Computed values

CH2 adsorbed on the bare (0001) facet of Co, molecular adsorption, coverage 1.19 nm⁻² by RPBE -> shortest C(adsorbate)-Co(surface) bond length 1.97 Å
CH2NC(CH3)NC adsorbed on CoSi(100) exposing both Co and Si atoms by rev-vdW-DF2 -> shortest adsorbate-to-substrate C–Co bond distance 1.70 Å, shortest adsorbate-to-substrate N–Si bond distance 1.86 Å, longest C-N bond length in the adsorbate 1.47 Å, d(C–C) in the adsorbate 1.49 Å
adsorbed SiI3CH2CHCH2 on Si-terminated CoSi2(111) by rev-vdW-DF2 -> shortest adsorbate-to-substrate C–Co bond distance 2.10 Å, shortest adsorbate-to-substrate C–Si bond distance 2.12 Å, longest C–C bond in the adsorbed species 1.52 Å, internal C-Si bond length of the adsorbate 1.88 Å, longest Si-I bond length in the adsorbate 2.47 Å
CH3NCH2 adsorbed on CoAl(110) exposing both Al and Co atoms by rev-vdW-DF2 -> shortest adsorbate-to-substrate C–Co bond distance 2.02 Å, shortest adsorbate-to-substrate C–Al bond distance 2.47 Å, shortest adsorbate-to-substrate H–Co bond distance 1.62 Å, shortest adsorbate-to-substrate N–Al bond distance 1.97 Å, shortest adsorbate-to-substrate N–Co bond distance 1.99 Å, longest C-H bond length in the adsorbate 1.24 Å